First-principles data

We ran HSE06 ΔSCF on r²SCAN+rVV10 geometries on a C atom (bonded to 3 H and C; C-C 1.52 Å) of intact adsorbed AlEt3 on fluorinated (-111) surface of monoclinic HfO2 with 18.3 F atoms per nm² (surface coverage 0.76 nm⁻²) (remark: its lab check passed, but had no case like this; the surface is metastable, as it has a lower form; partly dissociated, with a bond stretched by over 18%; a bond of the surface opens) and found that its C 1s core-level binding energy (CLBE, from the surface's pre-adsorption vacuum level, aligned to one measured peak) is 290.72 eV.
We ran PBEsol ΔSCF on r²SCAN+rVV10 geometries on a C atom (bonded to H, 2 C and Ru; one of 2 alike) of intact adsorbed tricarbonyl(1,3-cyclohexadiene)ruthenium on Cu(111) (clean surface) (surface coverage 1.14 nm⁻²) (remark: its lab check passed, but had no case like this; partly dissociated, with a bond stretched by over 18%; at best metastable, as a reacted form is lower) and found that its C 1s core-level binding energy relative to EF (calibrated against one experimental peak) is 284.32 eV.
When a C atom (in C5H14OSbSiTe; bonded to 3 H and Si; one of 3 alike) of the adsorbed product of the step O-Sb(OEt)2* + Te(SiMe3)2 → O-Sb(OEt)(Te(SiMe3))* + SiMe3(OEt) (earlier: Sb(OEt)3 binds at O-H and loses OEt as EtOH) on (101)-oriented α-cristobalite SiO2 with a single-silanol surface concentration of 4.9 × 10¹⁴ cm⁻² (surface coverage 0.61 nm⁻²) is calculated with r²SCAN ΔSCF on r²SCAN+rVV10 geometries (remark: its lab check passed, but had no case like this; the product may have lower forms; less sure, as electrons probably drifted into a level that the hole pulls down), the C 1s core-level binding energy (CLBE, from the surface's pre-adsorption vacuum level, aligned to one measured peak) is 289.74 eV.
We ran r²SCAN ΔSCF on r²SCAN+rVV10 geometries on a C atom (in C5H5Mg; bonded to H, 2 C and Mg; one of 2 alike) of reacted MgCp2 (split into C5H5Mg (on N and Si) and C5H5 (on Si)) on bare (0001) face of beta-Si3N4 (surface coverage 0.67 nm⁻²) (remark: its lab check passed, but had no case like this; the surface is metastable, as it has a lower form; other products may be lower) and found that its C 1s core-level binding energy (CLBE, from the surface's pre-adsorption vacuum level, aligned to one measured peak) is 290.20 eV.
When a C atom (bonded to 3 H and Si; C-Si 1.85 Å; one of 2 alike) of intact adsorbed SiMe3(NMe2) on bare Si(111), with adatoms and rest atoms (2×2) (surface coverage 0.65 nm⁻²) is calculated with PBEsol ΔSCF on r²SCAN+rVV10 geometries (remark: its lab check passed, but had no case like this; the real surface's full reconstruction is left out), the C 1s core-level binding energy (CLBE, from the surface's pre-adsorption vacuum level, aligned to one measured peak) is 289.78 eV.
We ran HSE06 ΔSCF on r²SCAN+rVV10 geometries on a C atom (bonded to 2 H and O, and to O of the surface) of intact adsorbed HCHO on clean α-Al2O3(0001) (surface coverage 0.73 nm⁻²) and found that its C 1s core-level binding energy (CLBE, from the surface's pre-adsorption vacuum level, aligned to one measured peak) is 292.39 eV.
We ran r²SCAN ΔSCF on r²SCAN+rVV10 geometries on a C atom (bonded to O, and to N of the surface) of intact adsorbed CO on TiN(111), with a full layer of NH in the places of the next N (coverage 1.08 per nm²) (remark: its lab check passed, but had no case like this; an idealized termination; a bond of the surface opens) and found that its C 1s core-level binding energy relative to EF (calibrated against one experimental peak) is 288.02 eV.
When a C atom (bonded to H and 2 N) of intact adsorbed imidazole on OH-terminated m-ZrO2(-111) (4.5 bridging OH nm⁻²) (surface coverage 0.75 nm⁻²) is calculated with HSE06 ΔSCF on r²SCAN+rVV10 geometries (remark: its lab check passed, but had no case like this), the C 1s core-level binding energy (CLBE, from the surface's pre-adsorption vacuum level, aligned to one measured peak) is 291.67 eV.
We ran PBEsol ΔSCF on r²SCAN+rVV10 geometries on a C atom (in C2H5Zn; bonded to 2 H, C and Zn) of the adsorbed product of the step O-H* + ZnEt2 → O-ZnEt* + C2H6 on hydroxylated w-ZnO(10-10), 3.0 OH_t + 3.0 OH_b + 3.0 H2O per nm² (surface coverage 0.75 nm⁻²) (remark: its lab check passed, but had no case like this; the product may have lower forms) and found that its C 1s core-level binding energy (CLBE, from the surface's pre-adsorption vacuum level, aligned to one measured peak) is 288.56 eV.